When the reaction [C2H4S2]H* + MoO2Cl2 → [C2H4S2]MoO2Cl* + HCl at a full inhibitor layer of 1,2-ethanedithiol (bound by ethanedithiol + NH2* → C2H5S2* + NH3; 3.4 per nm²) on a-Si₃N₄ with 4.3 NH₂/nm² and 4.3 NH/nm² (1.16 nm² cell, gas at 10 Pa) is calculated with transition-state theory on HSE06-D3(BJ)//r2SCAN+rVV10 (remark: not checked against measurements; its edge-sharing tetrahedra may be unusually reactive; one patch of a glass that a learned potential made; the reference layer relaxed to a lower form; the slab has a lower form; with estimated vibrations), the Arrhenius Ea of the reaction from the adsorbed state at 400 °C is 0.91 eV, the log10 of the surface reaction rate constant relative to the adsorbed state, k in s⁻¹, T = 400 °C is 6.4, the log10(k_rev/s⁻¹) at 400 °C is 7.7 and the log10 of the reaction probability at 400 °C is -6.2.